{"formula": "CuZnO2", "sg": "P3m1", "case": "N substituting for O (site 3 of 6), 1 in 18", "xc": "DFT (r2SCAN)", "substitution energy [eV]": 4.05}
{"formula": "PdNiGe2", "sg": "P21/m", "xc": "DFT (PBEsol)", "density of states within about 0.2 eV of the Fermi level [states/eV per atom]": 0.319}
{"formula": "tetragonal Sr₂CaAsBr₃", "sg": "P4/mmm", "xc": "DFT (r2SCAN)", "transverse speed of sound in a polycrystal [km/s]": 2.416, "elastic Debye temperature [K]": 247.5}
{"formula": "AlIr", "sg": "R-3m", "case": "(11-20) surface, 5.6 Å film", "xc": "DFT (PBE)", "work function [eV]": 4.58}
{"formula": "fcc Ru", "case": "(111) surface plane, 6.5 Å film", "expt.": "Ru (hcp, P63/mmc): work function 4.52 eV (photoelectric)", "xc": "DFT (PBE)", "work function [eV]": 5.05}
{"formula": "SrCaSi", "sg": "Pnma", "case": "neutral Sr vacancy, 24-atom cell, from the pure elements", "xc": "MACE-MPA-0+D3(BJ) (machine-learned potential)", "formation energy [eV]": 2.27}
{"formula": "monoclinic PdNi₂", "sg": "C2/c", "case": "(001) surface plane, 4.2 Å film", "xc": "DFT (PBEsol)", "magnetic moment [μB/atom]": 0.60}
{"formula": "rhombohedral LaN₃O₆", "sg": "R3m", "case": "C incorporated on the N sublattice, 16.7% C", "xc": "rSCAN", "net spin moment of the cell [μB]": 1, "largest spin moment on one atom [μB]": 0.336}
{"formula": "trigonal Cd₂AsCl", "sg": "P3m1", "case": "(112̄0) surface plane, 8.9 Å film", "xc": "PBEsol+D3(BJ)", "remark": "doubtful: it includes the strain energy of another functional's geometry", "surface energy [J/m2]": 0.32}
{"formula": "rhombohedral In₄NP₂As", "sg": "R3m", "xc": "PET-OMat-S (machine-learned potential)", "bulk modulus [GPa]": 61}
{"formula": "AlBN₂", "case": "atomically thin sheet", "xc": "DFT (PBEsol)", "remark": "doubtful: the cell and its end members may not have kept one structure", "energy of mixing from BN and AlN as such sheets [meV/atom]": 289.9}
{"formula": "Ca2Si", "sg": "Fm-3m", "case": "(111) surface, 8.3 Å film", "xc": "PET-OMAD-S (machine-learned potential)", "surface energy [J/m2]": 0.48}
{"formula": "SnGeO4", "sg": "I41/a", "xc": "HSE06@PBE", "theoretical band gap [eV]": 2.54}
{"formula": "CuPt-ordered InAlP2", "sg": "R3m", "case": "(11-20) surface, 6.1 Å film", "xc": "PBE+D3(BJ)", "ionization potential [eV]": 5.45}
{"formula": "ZnSnSb2", "sg": "I-42d", "case": "(110) surface, 4.5 Å film", "xc": "rev-vdW-DF2", "ionization potential [eV]": 4.85}
{"formula": "hexagonal CoCu", "sg": "P6̄m2", "case": "(112̄0) surface plane, 6.1 Å film", "xc": "SevenNet-0 (machine-learned potential)", "surface energy [J/m2]": 1.88}
{"formula": "tetragonal CaTiB₄C₄", "sg": "P4/m", "case": "neutral Ti vacancy, 40-atom cell, from the pure elements", "xc": "PET-MAD-S 1.6 (machine-learned potential)", "formation energy [eV]": 2.71}
{"formula": "orthorhombic Nb₄ZnAg₂Al₆Si₃", "sg": "Pmm2", "xc": "DFT (PBEsol)", "density of states within about 0.4 eV of the Fermi level [states/eV per atom]": 0.343}
{"formula": "orthorhombic Sb₂S₃", "sg": "Pnma", "expt.": "band gap 1.7 eV (antimonite)", "xc": "HSE06@PBE", "theoretical band gap [eV]": 1.71}
{"formula": "trigonal Zn₄S₃Te", "sg": "P3m1", "case": "(112̄0) surface plane, 5.9 Å film", "xc": "DFT (r2SCAN)", "electron affinity [eV]": 3.34}
{"formula": "trigonal WMoSeTe₃", "sg": "P3m1", "case": "Bi incorporated on the Te sublattice (site 1 of 3), 1 in 12", "xc": "rev-vdW-DF2", "lattice constant a [Å]": 3.471, "lattice constant c [Å]": 13.86, "mean distance from the doped site to its 3 nearest neighbours [Å]": 2.877, "change in volume per atom [%]": 0.026}
{"formula": "orthorhombic YGaScInN₄", "sg": "Pmm2", "xc": "PW91", "remark": "doubtful", "electron effective mass [m_e]": 0.61}
{"formula": "rhombohedral InGaAsBi", "sg": "R3m", "case": "(112̄0) surface plane, 8.8 Å film", "xc": "DFT (PBE)", "ionization potential [eV]": 4.31}
{"formula": "SnSi6Ge7", "sg": "R3", "case": "neutral Sn-on-Si antisite (site 1 of 2), 28-atom cell", "xc": "DFT (PBEsol)", "theoretical widest gap near the Fermi level [eV]": 0.474, "theoretical gap between filled and empty levels [eV]": 0.474}